crystal & case & theory & remark & activation energy of the reaction from the adsorbed state, from the local Arrhenius slope at 250 °C [eV] & log10 of the forward rate constant from the adsorbed state (s⁻¹) at 250 °C & log10 kr (reverse reaction, kr in s⁻¹) at 250 °C & log10(r_fwd / s⁻¹) per site at 250 °C, reverse reaction neglected \\
\hline
amorphous Si3N4, surface groups: 4.3 NH2/nm² + 4.3 NH/nm² & reaction N-H* + Ru(cymene)(chd) → N-Ru(cymene)(chd·H)* (Ru(cymene)(chd) = (1,3-cyclohexadiene)(p-cymene)ruthenium) at a full inhibitor layer of acetic acid (bound by AcOH + NH2* → C2H3O2* + NH3; 4.3 per nm²), surface cell area 1.16 nm², p = 10 Pa & transition-state theory on optB88-vdW//r2SCAN+rVV10 & not checked against measurements; a spectator ligand has slipped on or left its metal; its edge-sharing tetrahedra may be unusually reactive; one patch of a glass that a learned potential made; the slab has a lower form; with estimated vibrations & 2.79 & -12.6 & 5.7 & -16.7 \\